DFT results

orthorhombic AuHS (Aem2, no. 39), 2D sheet, 1 layer / HSE06+D3 / calculated smallest direct gap: 3.137 eV
(110)-oriented tetragonal NaAgC₂ surface (P4/mmm, no. 123), 15.8 Å film / DFT-PBEsol / calculated smallest direct gap: 1.736 eV
(100)-oriented orthorhombic CaSn₂Te₃ surface (Immm, no. 71), 11.2 Å film / DFT (LDA) / calculated smallest direct gap: 0.363 eV
tetragonal SrGaAlSe₄ (P4/nbm, no. 125) / HISS / calculated smallest direct gap: 3.459 eV